Calculated properties

Crystal  Space group  System  Theory  Result
orthorhombic perovskite ScYO3  -  evaluated at temperature T = 300 K  DFT-r2SCAN  50% quantile of the κ_L-weighted phonon frequency distribution 69 cm⁻¹; 90% quantile of the κ_L-weighted phonon frequency distribution 296 cm⁻¹
SnCaSr  Pnma  -  HSE06+SOC  undoped Seebeck coefficient at 300 K in the density-of-states scattering model -808 uV/K; undoped Seebeck coefficient at 600 K in the density-of-states scattering model -443 uV/K; undoped Seebeck coefficient at 900 K in the density-of-states scattering model -291 uV/K